First-principles data

## Co3Si7 in Im-3m, In dopant on a Si site (4-fold site), 1 of 28 replaced
DFT (PBEsol) results
remark: doubtful
substitutional energy: 1.03 eV